Relaxed structures from a DFT study of interstitial O near the interface of orthorhombic HfO2(100) on amorphous SiO2

They can include metastable forms and reference structures, such as a clean host or a free molecule. Learned potentials proposed many of the starting structures, and made any amorphous part.

A periodic cell (Hf100O349Si74), relaxed in HSE06:
523
Lattice="11.312 11.2991 0 -11.2096 11.2991 0 0 0 25.829" pbc="T T T"
O -1.608 7.975 0.013
O -0.089 10.219 0.04
O -1.568 19.267 0.017
O -0.051 21.521 0.044
O 2.88 6.011 0.142
O -4.496 12.373 0.149
O 6.763 12.384 0.149
O -6.321 7.64 0.222
O 4.947 7.642 0.221
O 2.923 17.31 0.174
O 0.352 6.77 0.316
O -4.02 8.844 0.257
O 7.243 8.85 0.279
O -1.936 13.203 0.284
O 9.323 13.21 0.294
O 0.386 18.061 0.332
O -8.82 10.916 0.384
O 2.451 10.918 0.392
O -6.338 15.447 0.422
O 4.925 15.453 0.421
Hf -2.181 4.121 0.947
Hf -8.814 13.135 0.943
Hf 1.097 4.963 0.954
Hf 2.451 13.133 0.953
Hf -2.136 15.409 0.955
Hf 1.14 16.255 0.96
Hf -7.715 9.294 1.085
Hf 3.554 9.294 1.086
Hf -0.005 8.571 1.194
Hf 0.038 19.871 1.194
Hf 4.618 5.874 1.285
Hf -4.454 10.68 1.258
Hf 6.806 10.693 1.259
Hf 4.672 17.174 1.296
Hf -3.063 7.382 1.398
Hf -0.787 11.908 1.43
Hf 10.47 11.909 1.435
Hf -5.331 14.09 1.352
Hf 5.932 14.097 1.353
Hf -3.017 18.677 1.411
O -2.502 10.708 1.748
O -0.392 3.706 1.843
O 8.753 10.711 1.757
O -6.991 12.905 1.782
O 4.275 12.91 1.792
O -0.346 14.996 1.848
O -4.703 6.193 1.879
O 1.861 8.43 1.893
O -4.66 17.489 1.885
O 1.902 19.729 1.895
O 0.94 1.093 2.448
O 2.014 3.393 2.43
O -5.951 10.055 2.395
O 5.318 10.056 2.401
O 0.993 12.391 2.448
O -3.544 14.622 2.419
O 7.722 14.627 2.416
O 2.063 14.692 2.434
O -2.402 5.594 2.57
O 3.203 5.567 2.648
O -7.112 7.878 2.64
O -1.375 7.907 2.554
O 4.157 7.877 2.644
O -2.359 16.89 2.581
O -1.324 19.204 2.56
O -0.265 10.192 2.669
O -4.751 12.313 2.718
O 6.515 12.318 2.722
O 3.259 16.866 2.66
O -0.219 21.491 2.674
O 0.72 6.127 2.94
O 0.769 17.418 2.947
O -3.783 8.649 2.976
O 7.481 8.635 2.997
O -8.246 10.684 3.018
O 3.022 10.686 3.022
O -5.92 15.302 3.029
O 5.344 15.308 3.026
O -1.493 1.628 3.11
O -1.444 12.922 3.105
Hf 0.261 2.841 3.605
Hf -4.224 5.098 3.637
Hf 2.419 7.298 3.609
Hf -6.621 11.812 3.593
Hf 4.647 11.812 3.6
Hf 0.309 14.137 3.608
Hf -4.182 16.397 3.644
Hf 2.464 18.597 3.607
Hf -2.02 9.661 3.704
Hf 9.237 9.659 3.713
Hf 3.42 4.06 4.009
Hf -0.992 6.28 4.012
Hf -5.627 8.558 3.953
Hf 5.634 8.558 3.963
Hf -10.002 10.837 3.974
Hf 1.264 10.835 3.973
Hf -3.292 13.108 4.011
Hf 7.972 13.109 4.015
Hf 3.472 15.358 4.01
Hf -0.948 17.578 4.016
O -0.956 4.225 4.517
O -5.454 6.503 4.475
O 5.808 6.504 4.489
O 1.253 8.751 4.5
O -3.19 11.06 4.522
O 8.07 11.059 4.531
O -7.723 13.268 4.457
O 3.543 13.267 4.462
O -0.91 15.524 4.517
O 1.3 20.053 4.502
O 0.511 1.287 5.015
O -1.727 8.077 5.043
O -6.214 10.318 5.007
O 5.052 10.319 5.017
O 0.565 12.582 5.01
O -3.938 14.858 5.05
O 7.327 14.858 5.047
O 2.743 5.807 5.109
O 2.792 17.105 5.109
O -1.682 19.377 5.052
O 1.671 3.54 5.209
O -2.822 5.807 5.195
O -7.333 8.052 5.233
O 3.925 8.055 5.238
O -0.584 10.337 5.24
O 1.723 14.836 5.206
O -2.776 17.108 5.21
O -0.536 21.64 5.247
O -5.053 12.597 5.302
O 6.21 12.596 5.306
O 0.177 6.514 5.721
O -4.337 8.795 5.668
O 6.919 8.795 5.688
O 2.463 11.048 5.71
O -8.803 11.051 5.708
O -2.082 13.326 5.741
O -6.556 15.552 5.717
O 4.709 15.552 5.713
O 0.224 17.816 5.719
O 9.18 13.323 5.752
Hf -2.189 4.073 6.277
Hf 4.55 6.327 6.269
Hf 0.076 8.599 6.253
Hf -4.44 10.852 6.258
Hf 6.825 10.854 6.271
Hf -8.919 13.096 6.259
Hf 2.349 13.091 6.258
Hf -2.146 15.37 6.276
Hf 4.608 17.623 6.258
Hf 0.119 19.899 6.253
Hf -3.174 7.4 6.576
Hf -7.628 9.64 6.592
Hf 3.642 9.641 6.603
Hf -0.894 11.927 6.588
Hf 10.37 11.927 6.6
Hf -5.381 14.169 6.649
Hf 5.887 14.171 6.648
Hf 1.407 16.415 6.64
Hf -3.136 18.7 6.596
Hf 1.36 5.117 6.654
O -4.859 6.206 7.099
O 1.917 8.534 7.132
O -0.314 15.263 7.146
O -4.82 17.508 7.127
O 1.962 19.822 7.12
O -0.364 3.958 7.162
O -2.628 10.793 7.155
O 8.638 10.789 7.167
O -7.102 13.041 7.175
O 4.164 13.043 7.184
O 0.828 1.135 7.58
O -1.399 7.932 7.623
O -5.873 10.205 7.627
O 5.391 10.211 7.645
O 0.875 12.434 7.565
O -1.354 19.232 7.631
O 3.143 5.648 7.683
O -3.605 14.726 7.702
O 7.662 14.727 7.698
O 3.193 16.941 7.672
O -2.51 5.668 7.812
O -6.999 7.943 7.827
O 4.282 7.938 7.83
O -0.275 10.176 7.787
O -2.47 16.964 7.826
O -0.215 21.473 7.798
O 1.982 3.38 7.909
O -4.721 12.455 7.939
O 6.551 12.456 7.942
O 2.035 14.676 7.898
O 0.765 6.237 8.339
O -3.764 8.533 8.312
O 7.493 8.531 8.346
O 0.813 17.544 8.33
O -1.519 1.737 8.416
O -8.197 10.774 8.354
O 3.07 10.786 8.36
O -1.476 13.041 8.393
O -5.97 15.246 8.417
O 5.295 15.246 8.407
Hf -2.074 9.7 8.847
Hf 2.544 18.703 8.845
Hf 0.186 2.871 8.925
Hf -4.331 5.197 8.88
Hf 2.505 7.414 8.869
Hf 9.187 9.694 8.864
Hf -6.497 11.938 8.924
Hf 4.78 11.935 8.93
Hf 0.228 14.173 8.901
Hf -4.285 16.489 8.894
Hf -10.044 10.785 9.13
Hf 1.215 10.782 9.117
Hf -1.084 6.4 9.167
Hf -1.044 17.703 9.166
Hf 3.416 4.012 9.34
Hf -5.581 8.675 9.262
Hf 5.661 8.672 9.305
Hf -3.317 13.209 9.318
Hf 7.956 13.206 9.327
Hf 3.467 15.326 9.312
O 1.184 8.73 9.635
O 1.254 20.031 9.635
O -5.575 6.581 9.663
O 5.734 6.582 9.749
O -0.977 4.332 9.816
O -0.926 15.637 9.787
O -3.035 11.213 9.931
O 8.236 11.203 9.95
O -7.707 13.241 9.955
O 3.586 13.258 9.977
O 0.622 1.217 10.089
O 0.685 12.538 10.064
O 2.72 5.805 10.243
O -1.714 8.136 10.204
O -6.125 10.436 10.216
O 5.157 10.443 10.241
O 2.777 17.115 10.222
O -1.662 19.43 10.225
O -0.607 10.352 10.321
O -0.545 21.637 10.334
O -2.878 5.945 10.369
O 3.847 8.163 10.441
O -3.933 14.997 10.395
O 7.334 14.998 10.376
O -2.841 17.242 10.396
O -7.393 8.168 10.49
O 1.597 3.524 10.603
O -5.055 12.764 10.598
O 6.218 12.752 10.587
O 1.656 14.836 10.577
O -4.3 8.923 10.938
O 0.016 6.553 11.007
O 6.95 8.889 11.02
O -6.584 15.568 11.04
O 4.693 15.598 11.018
O 0.056 17.836 10.988
O -2.154 2.194 11.134
O -9 10.815 11.093
O 2.2 10.849 11.051
O -2.077 13.494 11.082
Hf 4.431 6.395 11.403
Hf 0.107 8.652 11.413
Hf -2.174 15.537 11.441
Hf 4.501 17.683 11.394
Hf 0.166 19.927 11.405
Hf -2.245 4.257 11.469
Hf -9.047 12.85 11.485
Hf 2.206 12.863 11.454
Hf -4.571 10.937 11.632
Hf -1.281 11.708 11.643
Hf 6.702 10.916 11.663
Hf 9.998 11.704 11.658
Hf 1.234 5.253 11.839
Hf -3.068 7.533 11.805
Hf 1.294 16.556 11.81
Hf -3.032 18.795 11.859
Hf 5.956 14.343 12.04
O -4.902 6.328 12.128
Hf -5.285 14.367 12.107
O 1.776 8.343 12.317
Hf -7.925 9.456 12.26
O 1.865 19.492 12.256
Hf 3.246 9.662 12.416
O -4.952 17.501 12.353
O -0.444 3.969 12.492
O -0.366 15.266 12.462
O 0.291 1.476 12.595
O 8.437 11.041 12.573
O -2.849 11.07 12.556
O 0.331 12.767 12.568
O 2.99 5.866 12.827
O 4.469 7.939 12.842
O 3.077 17.073 12.789
O -1.347 19.446 12.848
O -1.417 8.173 12.853
O -0.344 10.308 12.912
O 3.479 12.103 12.914
O -7.759 12.33 12.942
O -2.388 17.023 12.95
O -0.246 21.572 12.901
O -2.503 5.786 12.95
O -6.114 10.369 13.03
O -6.658 7.716 13.116
O 5.223 10.347 13.125
O -5.149 12.573 13.092
O 6.119 12.574 13.073
O 1.902 3.286 13.243
O 1.969 14.532 13.196
O -3.594 14.961 13.213
O 7.502 15.088 13.184
Si 0.291 2.865 13.398
Si 0.353 14.154 13.364
Si -5.183 7.196 13.536
O -3.999 8.236 13.514
O 4.559 14.618 13.513
O 7.36 8.06 13.636
O -6.65 14.743 13.577
Si -6.445 11.818 13.742
O 0.875 17.105 13.741
O 0.784 5.817 13.751
Si 6.275 6.935 13.838
Si 4.855 11.811 13.765
Si -1.007 9.28 13.991
Si -0.886 20.535 13.984
Si -3.467 5.136 14.104
O -8.538 9.83 14.13
O 4.753 7.465 14.172
Si -3.154 16.25 14.17
Si 2.247 6.122 14.324
O 2.676 9.85 14.303
Si 3.21 14.769 14.336
Si 2.353 17.387 14.276
Si 3.175 3.515 14.362
O -4.81 5.976 14.579
O -0.149 13.995 14.835
O -4.443 17.03 14.806
O 0.388 19.972 14.786
O -0.262 2.665 14.851
O 0.238 8.756 14.851
O -2.159 9.605 15.082
O 9.211 9.576 15.104
O 2.964 16.147 15.124
O 2.621 18.7 15.146
Si 1.959 20.184 15.13
O 2.888 4.886 15.153
O 2.379 7.402 15.271
Si 1.797 8.908 15.26
O -2.588 4.979 15.445
O -6.461 11.964 15.37
O 4.821 12.001 15.385
O 2.878 13.613 15.423
O -2.169 16.129 15.439
O -8.345 13.656 15.453
O -10.824 11.592 15.976
O 0.41 11.601 15.962
Si -0.248 1.754 16.183
Si -0.147 13.093 16.169
Si -7.108 13.119 16.338
Si 4.115 13.13 16.34
O -1.825 7.361 16.409
O -1.677 18.614 16.403
O -6.145 14.428 16.512
O 5.032 14.474 16.503
Si -2.159 8.945 16.576
O -9.418 9.498 16.645
O 9.509 12.85 16.575
O -1.704 12.939 16.551
Si -1.974 20.203 16.592
Si -1.9 5.776 16.687
Si -1.699 17.034 16.718
O 1.692 9.507 16.782
O -0.504 5.026 17.033
Si 0.669 21.735 17.12
Si 0.462 10.485 17.16
O 7.481 14.373 17.237
O -0.293 16.393 17.194
O 0.52 2.628 17.302
O 0.653 13.952 17.277
O -3.718 14.359 17.329
O -3.591 9.129 17.366
O 7.815 9.114 17.392
O -0.957 9.702 17.374
O -0.733 20.925 17.363
Si -5.183 14.866 17.732
Si 6.034 14.888 17.701
O -7.536 12.685 17.846
O 3.683 12.699 17.846
Si -2.489 13.48 17.843
Si 8.673 13.47 17.805
O -2.613 16.822 18.014
Si -0.251 3.813 18.091
O -2.689 5.571 18.064
O -5.138 16.441 18.13
O 6.094 16.455 18.121
Si -0.078 15.098 18.151
O -10.278 11.23 18.484
O 0.699 11.379 18.495
O -1.614 3.107 18.648
O -3.034 12.213 18.659
O 8.02 12.274 18.658
O -1.454 14.403 18.689
Si -4.273 8.897 18.844
Si 7.107 8.881 18.857
Si -3.974 5.806 18.969
O -5.66 14.033 19.028
O 5.572 14.049 18.998
Si -3.871 17.079 18.955
O -5.882 9.025 19.149
O 5.495 9.024 19.146
O 0.623 4.303 19.329
O 7.351 7.349 19.257
O -4.012 7.373 19.258
Si -6.968 13.138 19.314
Si 4.268 13.156 19.309
O 0.807 15.522 19.406
O 1.283 6.861 19.646
O 1.288 18.149 19.691
O -3.56 9.931 19.855
O 7.817 9.925 19.868
O 10.06 11.295 19.916
Si 8.479 11.39 19.924
Si 0.386 22.208 19.928
O 0.646 9.35 19.954
Si 0.297 10.905 19.986
Si -2.795 11.337 19.985
O -6.515 11.83 20.118
O 4.726 11.84 20.096
O 0.535 20.625 20.082
Si 1.143 5.41 20.347
O -1.255 11.076 20.263
O -3.812 5.066 20.388
O -8.235 8.693 20.399
O 3.124 8.654 20.38
O -7.919 13.954 20.358
O 3.329 13.971 20.367
O -3.744 16.338 20.381
Si 1.24 16.692 20.397
Si 1.579 8.195 20.513
Si -6.629 8.758 20.584
Si 4.723 8.761 20.57
Si 1.547 19.493 20.563
O 2.607 5.071 20.899
O 2.724 16.422 20.941
O -10.253 11.733 21.124
O 1.064 11.73 21.122
O -3.31 12.198 21.22
O 5.15 15.607 21.205
O -6.145 15.675 21.182
O -6.108 7.416 21.329
O 5.245 7.43 21.326
O 8.077 12.169 21.257
Si 3.561 3.896 21.4
Si 3.63 15.195 21.421
O 0.172 5.523 21.642
O -6.244 9.894 21.678
O 5.082 9.913 21.655
Si -6.55 11.466 21.697
Si 4.742 11.478 21.676
Si -4.636 15.916 21.66
Si 6.646 15.909 21.675
O 0.254 16.762 21.683
O 1.049 7.947 22.029
O 1.084 19.204 22.089
O -4.023 14.554 22.245
O 7.32 14.561 22.232
O -7.977 11.733 22.339
O 3.33 11.729 22.359
Si -4.015 12.962 22.412
Si 7.312 12.965 22.395
Si -9.544 11.958 22.54
Si 1.758 11.951 22.546
O -5.5 12.35 22.547
O 5.812 12.379 22.481
O -4.767 5.767 22.806
Si 0.452 6.636 22.792
O -4.696 17.06 22.809
Si 0.494 17.884 22.831
Si -5.81 7.009 22.87
Si 5.489 7.017 22.873
O 3.363 3.653 22.995
O 3.424 14.956 23.015
O 1.373 2.134 23.137
O 1.45 13.424 23.141
O 4.104 6.697 23.624
O 4.134 17.971 23.645
O -0.897 6.773 23.662
O -5.103 8.211 23.721
O 6.193 8.213 23.735
O -10.041 10.881 23.653
O 1.251 10.874 23.655
O -0.869 18.034 23.674
O 1.627 6.247 23.812
O -3.143 12.702 23.756
O 8.133 12.698 23.768
O 1.661 17.504 23.862
Si 2.502 2.841 24.107
Si 2.565 14.138 24.12
Si 2.837 6.961 24.632
Si 2.874 18.245 24.655
O -7.91 13.031 24.941
O 3.367 13.033 24.956
O 2.673 8.482 25.145
Si -1.106 6.435 25.248
Si -5.396 8.672 25.222
Si 5.878 8.676 25.23
Si -10.122 11.064 25.237
Si 1.153 11.062 25.238
O 2.708 19.771 25.15
Si -3.307 13.216 25.251
Si 7.956 13.224 25.256
Si -1.07 17.722 25.264
O 1.872 3.573 25.472
O -0.618 4.791 25.506
O 1.925 14.866 25.481
O -0.576 16.079 25.517
O -6.064 10.095 25.615
O 5.206 10.099 25.616
O -3.796 14.712 25.616
O 7.47 14.722 25.612
O 0.58 1.23 25.758
O -2.653 5.891 25.798
O 0.64 12.525 25.756
O -2.613 17.18 25.815
